| Formula | Space group | Theory | Result |
|---|---|---|---|
| RbAg2IBr6 | P1, No. 1 | r2SCAN+rVV10 | shortest Ag–Br bond length 2.61 Å; shortest I–Br bond length 2.63 Å; shortest Rb–Br bond length 3.35 Å |
| C2H3Cd2N3O5S | C2/c | r2SCAN+rVV10 | 2p-projected electron count per N site in the occupied bands 3.6; occupied N 2p band centre relative to the VBM -3.67 eV; 1s-projected electron count per H site in the occupied bands 0.6; occupied H 1s band centre relative to the VBM -6.09 eV; 3p-projected electron count per S site in the occupied bands 1.2; occupied S 3p band centre relative to the VBM -6.29 eV |
| Ni(IO3)2 | P2_1, No. 4 | DFT (r2SCAN) | abs(m_spin) on Ni (SOC) 1.65 Bohr magnetons |
| cubic PdSe2 | - | DFT (r2SCAN) | unscreened intraband plasma energy 3.50 eV; lowest plasmon frequency 19.92 eV; solar absorptance of an opaque sample 47 %; visible transmittance T_vis at a film thickness of 10 nm 35 %; absorptive part ε_2 of the interband dielectric function averaged from 800 to 2500 nm 30 |